Simulation summary

## a-HfO2/a-InGaZnO4 stack, O atom (bonded to 1 Zn at 1.95 Å and 2 In at 2.01 to 2.06 Å; 5.6 Å from the defect's centre; 4.5 Å into the amorphous InGaZnO4 from the other interface) at an O vacancy (charge 0; 6.3 Å into the amorphous InGaZnO4 from the interface) in a stack
PBEsol ΔSCF on HSE06 geometries results
remark: atoms' shifts narrowly missed their lab check; one small model of the interface; includes a wider rearrangement of the stack
O 1s chemical shift relative to the same atom in the absence of the defect: -0.07 eV
initial-state contribution to the O 1s core-level shift relative to the same atom without the defect: -0.15 eV
final-state relaxation contribution to the O 1s BE shift vs. the same atom with no defect: 0.08 eV

## As-doped wurtzite GaN (4.17% anion substitution), Ga48N46As2 cell at its equilibrium lattice parameters
r²SCAN results
remark: not checked against measurements
static dielectric tensor component ε_11 = ε_22 at constant strain (3 ∥ c): 10.07
ε_zz (static, z ∥ c) at constant strain: 11.43

## wurtzite GaN co-doped with Mg (16.7% of cation sites) and Ti (16.7% of cation sites), film orientation (0001), +2% biaxial strain, Ga32Mg8Ti8N48 simulation cell, one quasi-random structure
LDA results
remark: not checked against measurements
a-axis lattice parameter: 3.267 angstrom
lattice constant c: 5.052 angstrom

## clean Ir(111) surface, surface Ir atom (bonded to 9 Ir, and to C of the adsorbate; 0.1 Å above the adsorbate-free surface's top heavy atom) beside the adsorbed product of the step NMe2* → MeN=CH2* + H* (earlier: NMe2 is adsorbed alone), 0.98 nm⁻² coverage
r2SCAN+rVV10 results
remark: the product may have lower forms
length of the shortest iridium–iridium bond: 2.67 angstrom
longest Ir-Ir bond distance: 2.78 angstrom
Ir–C bond length to the adsorbate: 2.08 angstrom